DFT results

| Formula | Case | Functional | Remark | E_C − E_vac,top at 0.53 of the Γ→K path [eV] | Layer-resolved CBM weight (layer 1, numbered bottom to top) [%] | Layer-resolved CBM weight (layer 2, numbered bottom to top) [%] | Layer-resolved CBM weight (layer 3, numbered bottom to top) [%] | Layer-resolved CBM weight (layer 4, numbered bottom to top) [%] | Layer-resolved CBM weight (layer 5, numbered bottom to top) [%] |
|---|---|---|---|---|---|---|---|---|---|
| a 5-layer stack of WS2 in AbA BcB CaC BcB AbA stacking | sites lettered from the bottom, anions in capitals | r²SCAN+rVV10 | not checked against measurements | -3.994 | 14 | 24 | 23 | 24 | 14 |